DFT results

Q: What does r2SCAN give for Si17C18 [R3] (remark: without LO-TO splitting)?
A: The top zone-centre optical mode is 952 cm-1.

Q: What does r2SCAN+U+rVV10 give for HfV2O7 [R-3] (remark: without LO-TO splitting)?
A: The top zone-centre optical mode is 1063 cm-1.

Q: What does HSE06 give for Ti5WO13 [P-1] (remark: without LO-TO splitting)?
A: The top zone-centre optical mode is 996 cm-1.

Task: estimate the HSE06 result for NaLuO2 [R-3m] (remark: without LO-TO splitting).
Answer: top zone-centre optical mode 510 cm-1

Q: What does PBE0 give for CsReO4 [F-43m] (remark: without LO-TO splitting)?
A: The top zone-centre optical mode is 1033 cm-1.

Q: What does PBEsol give for BaGa3AlThN6 [P1] (remark: without LO-TO splitting)?
A: The top zone-centre optical mode is 802 cm-1.

Q: What does r2SCAN+U give for NaBiFeTaO6 [R3] (remark: without LO-TO splitting)?
A: The top zone-centre optical mode is 810 cm-1.

Task: estimate the r2SCAN result for LiHoMgWN4 [P2_1/c] (remark: without LO-TO splitting).
Answer: top zone-centre optical mode 894 cm-1

Q: What does r2SCAN+U+rVV10 give for CuBeF4 [P21/c] (remark: without LO-TO splitting)?
A: The top zone-centre optical mode is 894 cm-1.

Task: estimate the r2SCAN+rVV10 result for GeS2 [P4_2/nmc] (remark: without LO-TO splitting).
Answer: top zone-centre optical mode 463 cm-1

Q: What does r2SCAN give for La2YTa3O12 [C2/c] (remark: without LO-TO splitting)?
A: The top zone-centre optical mode is 824 cm-1.

Q: What does r2SCANh give for AcGaO3 [R-3c] (remark: without LO-TO splitting)?
A: The top zone-centre optical mode is 733 cm-1.

Q: What does r2SCAN give for CaAlO(BO3) [Pccn] (remark: without LO-TO splitting)?
A: The top zone-centre optical mode is 1400 cm-1.

Q: What does r2SCAN give for LiGaTi2O6 [Cm] (remark: without LO-TO splitting)?
A: The top zone-centre optical mode is 772 cm-1.

Q: What does r2SCAN+rVV10 give for Rb2As3 [Fmmm] (remark: without LO-TO splitting)?
A: The top zone-centre optical mode is 287 cm-1.

Q: What does r2SCANh give for ScSbS3 [Pnma] (remark: without LO-TO splitting)?
A: The top zone-centre optical mode is 375 cm-1.